{"compound": "Sr4SnGeO8", "space_group": "C2/m", "method": "r2SCAN", "Debye temperature derived from elastic moduli [K]": 502.2}
{"compound": "LiYTe₂", "space_group": "R3̄m, No. 166", "method": "PBEsol", "Debye temperature derived from elastic moduli [K]": 225.2}
{"compound": "Zn₃Al₂O₆", "space_group": "R3m, No. 160", "method": "PBEsol", "Debye temperature derived from elastic moduli [K]": 509.8}
{"compound": "Sc₂HfTe₄", "space_group": "Cmmm, No. 65", "method": "HSE06", "Debye temperature derived from elastic moduli [K]": 247.9}
{"compound": "In₃PAs₂", "space_group": "Pmm2, No. 25", "method": "PET-OMat-S+D3(BJ) (machine-learned potential)", "Debye temperature derived from elastic moduli [K]": 248.8}
{"compound": "ScZrAl", "space_group": "I4mm, No. 107", "method": "r2SCAN", "Debye temperature derived from elastic moduli [K]": 381.9}
{"compound": "BaGe2O5", "space_group": "P-1", "method": "rigid-ion Morse (force field)", "Debye temperature derived from elastic moduli [K]": 456.4}
{"compound": "Nb₂Ru", "space_group": "I4/mmm, No. 139", "method": "PBEsol", "Debye temperature derived from elastic moduli [K]": 339.7}